Simulation summary

wurtzite GaN in P63mc, As on N's site next to Cd on Ga's site, charge 0, spin 1/2, about Cs symmetry, nucleus: Ga with 3 N at 1.92 to 1.94 Å and 1 As at 2.27 Å, 2.27 Å from the atom with the most spin, mean of 2 alike by HSE06 → e²qQ/h for ⁶⁹Ga 13.9 MHz, ηQ 0.53, site spin magnetisation (Voronoi-cell integration) 0.010 electrons, integrated s spin density inside the atomic PAW sphere -0.003 electrons, p-projected spin magnetization within the atom's PAW sphere -0.002 electrons, integrated d spin density inside the atomic PAW sphere 0.006 electrons